Simulation summary

Ta2V2CrRh [Pm] | PET-OMat-S (machine-learned potential) | enthalpy of mixing ΔH_mix from the Cmmm end members V4CrRh and Ta4CrRh: 25.53 meV/atom